Simulation summary

With GAM, we obtain for InAuGeSe$_{4}$ (I$\bar{4}$, #82) (remark: doubtful) a hole eff. mass (directional harmonic avg.) of 0.354 m₀.